Calculated properties

rocksalt barium sulfide, anion: S
functional: r2SCAN+rVV10
ΔE_rxn for hydrolytic decomposition yielding H₂S: 0.16 eV per H₂O